Relaxed structures from a DFT study of HCHO adsorbed on Rh(111) precovered with 11.9 F per nm²

They can include metastable forms and reference structures, such as a clean host or a free molecule. Learned potentials proposed many of the starting structures, and made any amorphous part.

A slab (CF12H2ORh64), relaxed in rev-vdW-DF2 with the first 32 atoms held:
80
Lattice="10.7803 0 0 -5.3901 9.336 0 0 0 25" pbc="T T F"
Rh 0 1.556 6
Rh 2.695 1.556 6
Rh 5.39 1.556 6
Rh 8.085 1.556 6
Rh -1.347 3.89 6
Rh 1.347 3.89 6
Rh 4.043 3.89 6
Rh 6.738 3.89 6
Rh -2.695 6.224 6
Rh 0 6.224 6
Rh 2.695 6.224 6
Rh 5.39 6.224 6
Rh -4.043 8.558 6
Rh -1.348 8.558 6
Rh 1.348 8.558 6
Rh 4.043 8.558 6
Rh 1.347 0.778 8.2
Rh 4.043 0.778 8.2
Rh 6.738 0.778 8.2
Rh 9.433 0.778 8.2
Rh 0 3.112 8.2
Rh 2.695 3.112 8.2
Rh 5.39 3.112 8.2
Rh 8.085 3.112 8.2
Rh -1.347 5.446 8.2
Rh 1.347 5.446 8.2
Rh 4.043 5.446 8.2
Rh 6.738 5.446 8.2
Rh -2.695 7.78 8.2
Rh 0 7.78 8.2
Rh 2.695 7.78 8.2
Rh 5.39 7.78 8.2
Rh 1.343 7.007 10.341
Rh 1.346 2.328 10.412
Rh 4.057 2.322 10.405
Rh 6.734 2.331 10.422
Rh 9.417 2.32 10.405
Rh -0.02 4.684 10.373
Rh 2.709 4.683 10.373
Rh 5.401 4.669 10.4
Rh 8.072 4.665 10.399
Rh -1.347 7.005 10.403
Rh 4.038 7.006 10.401
Rh 6.735 6.99 10.402
Rh -2.684 9.316 10.396
Rh 0.01 9.33 10.361
Rh 2.68 9.329 10.36
Rh 5.378 9.319 10.399
Rh 2.657 1.595 12.548
Rh 8.083 1.592 12.546
Rh -1.35 3.893 12.526
Rh 1.345 3.898 12.494
Rh 4.042 3.895 12.529
Rh -0.028 6.193 12.514
Rh 2.711 6.195 12.515
Rh 5.382 6.222 12.537
Rh -4.04 8.537 12.536
Rh -1.381 8.531 12.524
Rh 4.069 8.539 12.526
Rh 1.342 8.553 12.499
Rh 0.039 1.595 12.554
Rh 5.39 1.597 12.555
Rh 6.738 3.916 12.563
Rh -2.711 6.22 12.607
F 3.966 0.827 14.071
F 9.518 0.814 14.07
F 6.742 1.119 14.133
F 1.31 5.276 14.092
F -0.112 7.743 14.086
F 2.735 7.754 14.071
F 1.349 2.028 14.182
F -1.193 3.781 14.428
F 3.849 3.788 14.419
F 5.104 6.314 14.436
F 6.739 3.908 14.476
F -4.003 8.583 14.454
O -2.316 6.247 14.641
H 6.613 6.147 15.505
C -3.07 6.187 15.61
H -2.588 6.179 16.604

A slab (CF12H2ORh64), relaxed in rev-vdW-DF2 with the first 32 atoms held:
80
Lattice="10.7803 0 0 -5.3901 9.336 0 0 0 25" pbc="T T F"
Rh 0 1.556 6
Rh 2.695 1.556 6
Rh 5.39 1.556 6
Rh 8.085 1.556 6
Rh -1.347 3.89 6
Rh 1.347 3.89 6
Rh 4.043 3.89 6
Rh 6.738 3.89 6
Rh -2.695 6.224 6
Rh 0 6.224 6
Rh 2.695 6.224 6
Rh 5.39 6.224 6
Rh -4.043 8.558 6
Rh -1.348 8.558 6
Rh 1.348 8.558 6
Rh 4.043 8.558 6
Rh 1.347 0.778 8.2
Rh 4.043 0.778 8.2
Rh 6.738 0.778 8.2
Rh 9.433 0.778 8.2
Rh 0 3.112 8.2
Rh 2.695 3.112 8.2
Rh 5.39 3.112 8.2
Rh 8.085 3.112 8.2
Rh -1.347 5.446 8.2
Rh 1.347 5.446 8.2
Rh 4.043 5.446 8.2
Rh 6.738 5.446 8.2
Rh -2.695 7.78 8.2
Rh 0 7.78 8.2
Rh 2.695 7.78 8.2
Rh 5.39 7.78 8.2
Rh 1.343 7.007 10.34
Rh 1.346 2.327 10.412
Rh 4.058 2.321 10.405
Rh 6.734 2.33 10.422
Rh 9.416 2.319 10.405
Rh -0.019 4.684 10.373
Rh 2.709 4.682 10.373
Rh 5.401 4.668 10.4
Rh 8.073 4.665 10.399
Rh -1.347 7.004 10.403
Rh 4.037 7.005 10.401
Rh 6.735 6.99 10.402
Rh -2.684 9.315 10.396
Rh 0.01 9.329 10.361
Rh 2.68 9.329 10.36
Rh 5.378 9.319 10.399
Rh 2.658 1.593 12.547
Rh 8.083 1.591 12.547
Rh -1.35 3.892 12.526
Rh 1.345 3.896 12.495
Rh 4.042 3.894 12.529
Rh -0.028 6.193 12.514
Rh 2.711 6.194 12.515
Rh 5.382 6.221 12.537
Rh -4.039 8.536 12.537
Rh -1.381 8.531 12.524
Rh 4.069 8.538 12.526
Rh 1.342 8.553 12.499
Rh 0.039 1.593 12.553
Rh 5.39 1.596 12.555
Rh 6.738 3.915 12.563
Rh -2.711 6.218 12.608
F 3.967 0.829 14.071
F 9.519 0.814 14.07
F 6.744 1.124 14.135
F 1.31 5.279 14.09
F -0.11 7.745 14.085
F 2.734 7.756 14.07
F 1.349 2.039 14.18
F -1.193 3.784 14.428
F 3.851 3.789 14.419
F 5.103 6.318 14.436
F 6.738 3.905 14.476
F -4.002 8.588 14.455
O -2.318 6.247 14.642
H 6.614 6.135 15.51
C -3.07 6.181 15.612
H -2.587 6.177 16.606

A slab (CF12H2ORh64), relaxed in rev-vdW-DF2 with the first 32 atoms held:
80
Lattice="10.7803 0 0 -5.3901 9.336 0 0 0 25" pbc="T T F"
Rh 0 1.556 6
Rh 2.695 1.556 6
Rh 5.39 1.556 6
Rh 8.085 1.556 6
Rh -1.347 3.89 6
Rh 1.347 3.89 6
Rh 4.043 3.89 6
Rh 6.738 3.89 6
Rh -2.695 6.224 6
Rh 0 6.224 6
Rh 2.695 6.224 6
Rh 5.39 6.224 6
Rh -4.043 8.558 6
Rh -1.348 8.558 6
Rh 1.348 8.558 6
Rh 4.043 8.558 6
Rh 1.347 0.778 8.2
Rh 4.043 0.778 8.2
Rh 6.738 0.778 8.2
Rh 9.433 0.778 8.2
Rh 0 3.112 8.2
Rh 2.695 3.112 8.2
Rh 5.39 3.112 8.2
Rh 8.085 3.112 8.2
Rh -1.347 5.446 8.2
Rh 1.347 5.446 8.2
Rh 4.043 5.446 8.2
Rh 6.738 5.446 8.2
Rh -2.695 7.78 8.2
Rh 0 7.78 8.2
Rh 2.695 7.78 8.2
Rh 5.39 7.78 8.2
Rh 6.731 7.003 10.34
Rh 2.671 0.009 10.373
Rh 5.395 0.005 10.412
Rh 8.108 0.001 10.396
Rh 10.778 -0.001 10.403
Rh -1.339 2.343 10.403
Rh 1.344 2.347 10.399
Rh 4.047 2.355 10.405
Rh 6.746 2.354 10.399
Rh 0.006 4.658 10.4
Rh 2.696 4.673 10.422
Rh 5.388 4.685 10.36
Rh 8.08 4.671 10.401
Rh -1.353 6.984 10.373
Rh 1.366 6.996 10.405
Rh 4.053 6.997 10.361
Rh 2.692 1.558 12.526
Rh 8.106 1.565 12.537
Rh -1.349 3.899 12.537
Rh 4.01 3.875 12.547
Rh 6.768 3.878 12.526
Rh -2.661 6.226 12.516
Rh -0.003 6.223 12.529
Rh 5.392 6.231 12.499
Rh -4.03 8.598 12.513
Rh -1.355 8.557 12.494
Rh 1.296 8.573 12.547
Rh 4.049 8.601 12.524
Rh 5.377 1.504 12.554
Rh -0.004 1.573 12.607
Rh 1.326 3.878 12.563
Rh 2.661 6.205 12.554
F 5.399 3.02 14.07
F 3.745 5.271 14.134
F 6.776 5.424 14.071
F 2.617 7.825 14.071
F -2.565 7.892 14.091
F 5.368 7.896 14.086
F 5.652 0.15 14.181
F 2.864 1.472 14.428
F -1.568 4.095 14.436
F -0.005 6.445 14.419
F 8.081 1.509 14.455
F 1.33 3.878 14.476
O 0.167 1.215 14.641
H -0.683 2.863 15.504
C -0.167 1.895 15.61
H 0.076 1.48 16.604

A slab (CF12H2ORh64), relaxed in rev-vdW-DF2 with the first 32 atoms held:
80
Lattice="10.7803 0 0 -5.3901 9.336 0 0 0 25" pbc="T T F"
Rh 0 1.556 6
Rh 2.695 1.556 6
Rh 5.39 1.556 6
Rh 8.085 1.556 6
Rh -1.347 3.89 6
Rh 1.347 3.89 6
Rh 4.043 3.89 6
Rh 6.738 3.89 6
Rh -2.695 6.224 6
Rh 0 6.224 6
Rh 2.695 6.224 6
Rh 5.39 6.224 6
Rh -4.043 8.558 6
Rh -1.348 8.558 6
Rh 1.348 8.558 6
Rh 4.043 8.558 6
Rh 1.347 0.778 8.2
Rh 4.043 0.778 8.2
Rh 6.738 0.778 8.2
Rh 9.433 0.778 8.2
Rh 0 3.112 8.2
Rh 2.695 3.112 8.2
Rh 5.39 3.112 8.2
Rh 8.085 3.112 8.2
Rh -1.347 5.446 8.2
Rh 1.347 5.446 8.2
Rh 4.043 5.446 8.2
Rh 6.738 5.446 8.2
Rh -2.695 7.78 8.2
Rh 0 7.78 8.2
Rh 2.695 7.78 8.2
Rh 5.39 7.78 8.2
Rh -1.343 2.331 10.349
Rh -0.001 0.013 10.352
Rh 2.689 0.002 10.352
Rh 1.336 2.328 10.352
Rh 4.021 2.321 10.359
Rh 6.73 2.321 10.428
Rh -2.688 4.681 10.428
Rh 0.005 4.663 10.411
Rh 2.686 4.658 10.401
Rh 5.375 4.676 10.421
Rh -4.043 7.026 10.358
Rh -1.351 7.012 10.417
Rh 1.348 7.001 10.402
Rh 4.047 7.014 10.401
Rh -0.011 9.333 10.418
Rh 2.701 9.334 10.411
Rh 2.686 1.55 12.479
Rh 8.07 1.521 12.541
Rh -0.006 1.559 12.485
Rh -1.325 3.92 12.541
Rh 1.364 3.928 12.538
Rh 4.013 3.917 12.529
Rh 6.728 3.895 12.487
Rh 0.015 6.226 12.547
Rh 5.352 6.234 12.527
Rh 1.353 8.542 12.547
Rh 4.017 8.525 12.537
Rh -4.042 8.568 12.48
Rh 5.398 1.521 12.552
Rh -2.662 6.233 12.551
Rh 2.674 6.236 12.609
Rh -1.314 8.538 12.57
F 1.44 0.734 14.081
F 9.239 0.675 14.113
F 5.373 3.094 14.083
F 8.104 3.101 14.074
F -0.009 3.324 14.111
F 6.743 5.468 14.083
F -2.395 7.587 14.149
F 5.13 7.612 14.146
F 4.366 0.611 14.15
F 2.71 3.444 14.153
F -0.07 6.114 14.471
F 1.408 8.662 14.472
O 3.014 6.054 14.667
H 1.438 6.92 15.628
C 2.401 6.394 15.676
H 2.87 6.141 16.645
